Calculations on ThTc2B2 (Fddd) with DFT (r2SCAN) yield a volume of 15.3 Å³ per atom.
With hybrid DFT (HSE06), we obtain for NaCeGe2N4 (No. 82) a calculated band gap of 3.61 eV.